Simulation summary

| formula | space group | case | method | result |
|---|---|---|---|---|
| La0.5Ca0.5Mg2Ni9 | R-3m | random solid solution | DFT-r2SCAN | mean absolute spin magnetic moment within La atomic spheres 0.06 Bohr magnetons; mean absolute spin magnetic moment within Ni atomic spheres 0.46 Bohr magnetons |
| Co1.5Fe0.5B | I4/mcm | random alloy | DFT-r2SCAN | mean absolute spin magnetic moment within Co atomic spheres 1.43 Bohr magnetons; mean absolute spin magnetic moment within Fe atomic spheres 2.57 Bohr magnetons; mean absolute spin magnetic moment within B atomic spheres 0.09 Bohr magnetons |
| Mn3Ni0.5Cu0.5N | Pm-3m | random solid solution | DFT-r2SCAN | mean absolute spin magnetic moment within Mn atomic spheres 3.05 Bohr magnetons; mean absolute spin magnetic moment within Ni atomic spheres 0.54 Bohr magnetons |
| Gd0.125Y0.875VO4 | I41/amd | random solid solution | DFT-r2SCAN | mean absolute spin magnetic moment within Gd atomic spheres 6.87 Bohr magnetons |
| V0.75Cr0.25 | Im-3m | random solid solution | DFT-r2SCAN | mean absolute spin magnetic moment within V atomic spheres 0.42 Bohr magnetons; mean absolute spin magnetic moment within Cr atomic spheres 1.39 Bohr magnetons |
| Gd2Si0.375Ge0.625O5 | P21/c | random solid solution | DFT-r2SCAN | mean absolute spin magnetic moment within Gd atomic spheres 6.86 Bohr magnetons |
| In0.875Mn0.125N | P63mc | random solid solution | DFT-r2SCAN | mean absolute spin magnetic moment within Mn atomic spheres 3.14 Bohr magnetons |
| Zn0.625Cu0.375WO4 | P2/c | random alloy | DFT-r2SCAN | mean absolute spin magnetic moment within Cu atomic spheres 0.70 Bohr magnetons |
| Hf0.938V0.062O2 | P21/c | random solid solution | DFT-r2SCAN | mean absolute spin magnetic moment within V atomic spheres 0.81 Bohr magnetons |
| Sc1.25Mn3.75Ge3 | P63/mcm | random alloy | DFT-r2SCAN | mean absolute spin magnetic moment within Mn atomic spheres 3.57 Bohr magnetons; mean absolute spin magnetic moment within Sc atomic spheres 0.14 Bohr magnetons; mean absolute spin magnetic moment within Ge atomic spheres 0.13 Bohr magnetons |
| Fe0.25Zr0.75Pt3 | Pm-3m | random solid solution | DFT-r2SCAN | mean absolute spin magnetic moment within Fe atomic spheres 3.69 Bohr magnetons; mean absolute spin magnetic moment within Pt atomic spheres 0.06 Bohr magnetons |
| Zn(V0.75Fe0.25)2O4 | I41/a | random solid solution | r²SCAN+U | mean absolute spin magnetic moment within Fe atomic spheres 3.96 Bohr magnetons; mean absolute spin magnetic moment within V atomic spheres 1.49 Bohr magnetons; mean absolute spin magnetic moment within O atomic spheres 0.06 Bohr magnetons |
| Pb0.875Ni0.125S | Fm-3m | random solid solution | r²SCAN+rVV10 | mean absolute spin magnetic moment within Ni atomic spheres 1.41 Bohr magnetons |
| Ti2.2Mn0.8AlC | Pm-3m | random solid solution | DFT-r2SCAN | mean absolute spin magnetic moment within Ti atomic spheres 0.12 Bohr magnetons; mean absolute spin magnetic moment within Mn atomic spheres 3.04 Bohr magnetons |
| Sr2V0.375Ti0.625O4 | I4/mmm | random solid solution | r²SCAN+U | mean absolute spin magnetic moment within V atomic spheres 0.77 Bohr magnetons |
| Sn0.857Cr0.143Se2 | P-3m1 | random solid solution | r²SCAN+rVV10 | mean absolute spin magnetic moment within Cr atomic spheres 2.84 Bohr magnetons |